ωB97M-V/SMD//B3LYP-D4 gives the aqueous cleavage of the Si-Cl bond of Si(OSiH3)2(OH)-Cl (a cluster model of SiO2 with leftover Cl) by water (helped by HF) (3 additional explicit water molecules, 1 M etchant, associative mechanism) (remark: this method missed its lab check; the change with temperature is unreliable) a free energy of activation ΔG_act (80 °C, max. rise from reactants or any prior minimum) of 58.4 kJ mol⁻¹ and a decadic logarithm of the Eyring–Polanyi rate per bond in s⁻¹ at 80 °C with etchant at 1 mol dm⁻³ of 4.2.
ωB97M-V//r²SCAN+rVV10 gives the reaction O-H* + HfCp(NMe2)3 → O-Hf(C5H5)(NMe2)2* + HNMe2 (HfCp(NMe2)3 = (cyclopentadienyl)tris(dimethylamido)hafnium) at a full inhibitor layer of ethanol (bound by EtOH + OH* → C2H5O* + H2O; 5.9 per nm²) on a-HfO2 slab with 6.7 surface OH per nm² (A = 1.19 nm² per cell) (remark: not checked against measurements; a surface atom is drawn up, over an unknown barrier; one patch of a glass that a learned potential made) a ΔE_r for forming the adsorbed products from the non-interacting reactants of 0.80 eV and a reaction energy between isolated reactants and isolated products of 0.51 eV.
r²SCAN+rVV10 predicts that one HCl molecule in densified form of amorphous SiO2 (diffusion bottleneck of a single cell, in an Si10O10 ring, centered 2.08 Å from the closest atom of the guest-free glass, closest contact d(H–O) = 1.97 Å) (remark: the glass is a bond-switching model; for the intact gas, which may also react with the glass) has a jump length across the barrier of 4.3 Å, a net displacement of the most displaced host atom in the barrier-crossing event of 0.4 Å, a migration energy E_m for that individual jump from its shallower side, computed with coarser settings of 1.02 eV and a ΔE‡ for that one hop from the deeper to the shallower site (coarser settings) of 2.12 eV.
ωB97X-D3(BJ) gives the gas-phase reaction RuO4 + Si(NH2)4 → RuO3(NHSi(NH2)3)(OH) (second reactant: a molecular model of an amino group; surface modeled: silicon nitride) (remark: a species has a lower, rearranged form) a Hirshfeld charge of the ruthenium atom in the product of 1.00 e.
r²SCAN+rVV10//rev-vdW-DF2 predicts that the reaction cyclo[C(CH(CH3)2)CHCH2C(CH3)CHCH]* → cymene* + H* on Ru(0001) (cymene: p-cymene) (remark: the same calculation in rev-vdW-DF2 missed its lab check) has a forward activation barrier from the adsorbed reactant of 0.46 eV.
DD-r²SCAN predicts that an Ir-on-Si substitution in zinc-blende SiGe (chemically ordered alloy, most stable configuration at every charge state) (remark: not checked against measurements) has a defect relaxation volume for q = 0 of -0.2 Å^3, a min. slope of formation energy vs. (001) biaxial tensile strain across orientational variants of the defect, charge 0 of -38 meV/%, a largest (most positive or least negative) strain derivative of the formation energy among defect orientations, (001) biaxial tension, q = 0 of 21 meV/%, a minimum ∂E_form/∂ε over orientations, uniaxial tension along [110] with lateral relaxation, charge state 0 of -60 meV/% and a maximum ∂E_form/∂ε over orientations, uniaxial tension along [110] with lateral relaxation, charge state 0 of 24 meV/%.
r²SCAN on r²SCAN+rVV10 geometries predicts that one CH4 molecule in a-C:H with 36 at.% H (modeled as C96H54) (most favorable site in one cell, center to nearest glass atom 2.8 Å before insertion, shortest contact after insertion 2.33 Å for H–H) (remark: not checked against measurements; the glass is a bond-switching model) has an insertion energy (from the gas phase, negative when bound) of -0.13 eV.
DFT-r2SCAN predicts that an O atom (bonded to 1 In, 1 Ga and 1 Zn; 2.94 Å from the defect) at interstitial H (charge -1; as H on metal; nearest metals Zn at 1.7 Å, In at 1.9 Å, Ga at 2.9 Å, Zn at 3.4 Å and Zn at 3.5 Å) in non-crystalline In–Ga–Zn oxide with [In]:[Ga]:[Zn] = 1:1:2 (remark: not checked against measurements; a learned potential made the glass; usually not the lowest form at this charge; without the cell's charged background, about 0.2 eV higher per unit of positive charge; with the core hole its sign may differ) has an initial-state O 1s core-level binding energy shift relative to the O average in the defect-free film of -0.13 eV and an initial-state contribution to the O 1s binding energy shift, referenced to the same atom with no defect present of 0.24 eV.
HSE06-D3(BJ)//r²SCAN+rVV10 with a CCSD(T) cluster correction predicts that the etch step (*Si)SiBr3 → *SiBr + SiBr2(g) (SiBr2 leaving; once the site has reacted with 2 HBr) on Si(100)-(2×1), with one Br on each dimer atom (1.18 nm² cell) (remark: not checked against measurements; includes the strain of a crowded layer) has a reaction energy with the adsorbed products as the final state of 0.16 eV.
r²SCAN+rVV10 gives Ru_4 on NH-terminated TiN(111), NH filling every site of the next N layer (putative global minimum, unreacted with the surface) (remark: this method missed its lab check; rests on an intact structure that is metastable against reacting with the surface; an idealized termination) a −E_form per atom of the adsorbed cluster, relative to isolated adatoms (positive = stable) of 0.62 eV, a single-atom removal energy, referenced to an isolated adatom on the surface of 1.72 eV, an energy per metal atom referenced to the bulk phase of the metal of 3.12 eV, a per-atom atomisation energy of the adsorbed cluster into gas-phase atoms, leaving the clean slab of 3.55 eV and a binding energy relative to separate adsorbed clusters of 2 and 2 atoms (positive if bound) of 2.98 eV.
RPBE//rev-vdW-DF2 gives CH3O_ads → HCHO_ads + H_ads on silicon-terminated tetragonal MoSi2(112) a forward activation barrier from the adsorbed reactant of 1.86 eV.
DFT-r2SCAN predicts that N occupying the oxygen site in amorphous 1:2:1 In-Ga-Zn oxide (site-averaged) (remark: a learned potential made the glass; not checked against measurements, and a related check on crystals missed; a single hole may be bound too weakly) has an effective U parameter (correlation energy) of 0.32 eV.
PBEsol on HSE06 geometries predicts that a Mn-on-Si substitution in 4H-silicon carbide (4H polytype, charge +1, spin 1, on the hexagonal site of Si, about C3v symmetry, nucleus: Si with 4 C at 1.88 to 1.90 Å, 3.1 Å from the atom with the most spin, mean of 9 alike) (remark: may be spin-contaminated; the isotropic part lacks core polarization) has a ²⁹Si Fermi contact term of -12.5 MHz and a ²⁹Si anisotropic hyperfine parameter b (with A∥ = a + 2b) of -1.35 MHz.
rev-vdW-DF2//r²SCAN+rVV10 gives H2 adsorbed on bare Cu(111) surface (A = 0.88 nm² per cell) (remark: this method missed its lab check on desorption) a molecular adsorption energy (negative if bound) of -0.04 eV.
harmonic transition-state theory on rev-vdW-DF2 gives the reaction Co(Cp)* → Co(cyclo[CCHCHCHCH])* + H* on Co/Si-terminated CoSi(100) precovered with 13.7 Si per nm² (in-plane cell area 1.17 nm²) (remark: this method missed its lab check on clean surfaces' barriers; the surface itself rearranges; the layer rearranges into a higher form than its reference, and a lower one may exist) a log10 of the forward rate coefficient in s⁻¹ at 200 °C of -5.4, a log10 of the forward rate coefficient in s⁻¹ at 300 °C of -2.3 and a log10 of the forward rate coefficient in s⁻¹ at 400 °C of -0.1.
rev-vdW-DF2 predicts that MoO3_ads on molybdenum (111) (remark: this method missed its lab check) has an adsorption energy E_ads (negative = bound) of -7.74 eV and a formation energy with Mo(s), H2O(g) and H2(g) as reference states of -4.69 eV.
r²SCAN+rVV10 on r²SCAN geometries gives the recoil ejection of OH from the surface of rearranged form of amorphous InGaZnO4 with OH (OH recoiling as a unit along the outward normal, bound to the surface by 1 O–Ga bond, its O initially 1.33 Å below the uppermost atom, 1.16 nm² supercell at 0 K) (remark: not checked against measurements; a learned potential made the glass) a frozen-fragment dissociation energy for loss of neutral OH of 4.66 eV.
r²SCAN+rVV10 gives the reaction Si-O + NH3 → Si-NH2 + H-O of one molecule with one Si-O bond in Si4O5N2 glass (one site selected for a low-lying transition state and product, d(Si–O) = 1.67 Å, ∠Si–O–Si = 91°, attacked Si with 3 O and 1 N neighbors, leaving O with 2 Si) (remark: barely checked against measurements; a learned potential made the glass; other bonds change too; probably about 0.2 eV too low, to judge by coupled cluster on molecules; the highest of 2 saddles; the molecule is no longer intact at the start) a ΔE‡ relative to the molecule's lowest minimum beside the bond of 0.94 eV.
r²SCAN+rVV10 on rescaled rev-vdW-DF2 geometries predicts that In in place of one Si atom 2.5 Å below the Ni/Si-terminated NiSi(111) surface (axes b < a < c) (remark: the same calculation in rev-vdW-DF2 missed its lab check on pure metals) has a substitution energy of In for Si (In referenced to gas-phase InH3 minus 3/2 H2, Si to solid Si) of -0.76 eV and a solute segregation energy (zero at the corresponding site 4.9 Å deep, negative where this site is more stable) of 0.01 eV.
HSE06 on r²SCAN geometries gives silicon on the arsenic sublattice at the As core of a vacancy-type Frank partial in GaAs (gallium arsenide) in F-43m (1/3⟨111⟩ partial dislocation, line along ⟨110⟩, fault in the (111) plane, core configuration of lowest energy found, periodic images of the defect 16.0 Å apart along the line) (remark: not checked against measurements; includes the potential of a charged line, which depends on the cell) a charge transition level ε(+1/0) at the dislocation core, relative to the bulk VBM of 0.45 eV and a charge transition level ε(0/-1) at the dislocation core, relative to the bulk VBM of 0.48 eV.
HISS gives an O vacancy in amorphous In-Ga-Zn oxide (In:Ga:Zn = 4:2:3) (remark: a learned potential made the glass; not checked against measurements) a standard deviation among samples of the (+2/0) adiabatic transition level, each charge's most stable site of 0.14 eV.
ωB97M-V without VV10//ωB97X-D3(BJ) predicts that gaseous Fe(NO)2 (name: dinitrosyliron) (remark: spin-contaminated) has a dipole moment μ of 0.00 D.
r²SCAN with HSE06 band edges gives a Mo-on-La substitution in hexagonal lanthanum oxide a highest thermodynamically stable charge state of 3 e.
r²SCAN with semicore states gives the 40 In atoms in non-crystalline In–Ga–Zn oxide with [In]:[Ga]:[Zn] = 5:1:3 (defect-free, melt-quenched sample 1) (remark: such values missed their lab check, which had only other elements; a learned potential made the glass) a ¹¹⁵In C_Q magnitude averaged over all sites of 195 MHz, a mean abs(C_Q) of ¹¹⁵In (13 sites, In–O CN = 5) of 240 MHz and a mean abs(C_Q) of ¹¹⁵In (27 sites, In–O CN = 6) of 174 MHz.
PBEsol on rescaled r²SCAN geometries gives an unsupported nanowire of diameter 0.47 nm with its axis along [111], made of W (tungsten) in Im-3m (3 atoms per unit cell) (remark: functionals differ widely on its moments) a density of states at the Fermi level of 1.79 states/(eV atom).
LC-ωPBE-D3(BJ)/SMD//B3LYP-D4 gives the aqueous cleavage of the Ga-P bond of GaCl2(H2O)-PH2 (a cluster model of GaP) by HCl (3 further explicit waters, etchant at 1 mol/L, its parts already together, a path on which the metal first binds the new group) (remark: this method missed its lab check; in ωB97M-V/SMD it lies below a neighboring minimum, so is no barrier from that side; includes the metal's uptake of water; the metal may hold too few waters) a ΔG(separated reactants → Ga-P cleavage TS3) at 25 °C of -25.0 kJ mol⁻¹.
CCSD(T)//ωB97X-D3(BJ) gives the reaction CH2FO(g) + e⁻ → HCOF(g) + H⁻(g) (parent molecule: fluoromethoxy radical) (remark: not checked against measurements) a thermochemical threshold E_th(0 K) of -0.36 eV.
ωB97M-V/SMD//B3LYP-D4 gives the aqueous cleavage of the Si-O bond of Si(OH)2-O in the ring Si(OH)2O(SiH2O)4 (a cluster model of SiO2) by water (associative mechanism in pure water, 3 extra explicit H2O, alternative to the lowest-energy path found) (remark: this method missed its lab check) a free energy of activation ΔG_act (25 °C, max. rise from reactants or any prior minimum) of 80.3 kJ mol⁻¹.
DFT-r2SCAN predicts that an O vacancy with added 2 F near the interface of amorphous Al2O3 on amorphous InGaZn4O7 (5.2 Å into the amorphous Al2O3 from interface 1) (remark: one site in one model; a nearby site is lower; a lower state of another sort isn't counted; includes a wider rearrangement of the stack; a lower structure may be missing; not checked against measurements) has a BE (positive if bound) vs. 2 separate interstitial F 3.7 Å into a-Al2O3, E_F set at the a-InGaZn4O7 VBM of 1.78 eV, a binding energy (positive if bound) relative to 2 separate atoms of interstitial F 3.7 Å into the amorphous Al2O3, Fermi level at mid-gap of amorphous InGaZn4O7 of 1.78 eV and an energy gained by binding 2 separate interstitial F atoms from 3.7 Å into a-Al2O3 (positive if bound), E_F at the bottom of the a-InGaZn4O7 conduction band of 1.78 eV.
DFT-r2SCAN predicts that O vacancy in amorphous In–Zn–O with a cation ratio In:Zn of 1:1 (162-atom model no. 3, E_F = E_CBM, chemical potential from ½O2) (remark: a learned potential made the glass; not checked against measurements) has a minimum formation energy among the sites for charge +2 of 1.28 eV.
RPBE//r²SCAN+rVV10 gives the reaction Ni* + 2 Cl* + 2 pyridine(g) → Ni vacancy + NiCl2(py)2(g) (py = pyridine) at a top Ni atom (originally bonded to 5 Cl) on NiCl2 (10-14) surface (surface area of 1.44 nm² per cell) (remark: not checked against measurements; a structure isn't fully relaxed; another spin state is close in energy; its electronic state is in doubt) an overall reaction energy, normalized per atom removed of -0.08 eV.
DFT-PBEsol predicts that magnesium and tantalum co-doped HfO2, monoclinic P21/c polymorph, 6.25% and 12.5% of cation sites respectively (fully relaxed, single Hf26Ta4Mg2O64 SQS) has an average clamped static dielectric constant of 19.0, a lowest principal static dielectric constant at constant strain of 15.7, an intermediate principal static dielectric constant (strain-clamped) of 19.6 and a largest principal static dielectric constant at fixed strain of 21.8.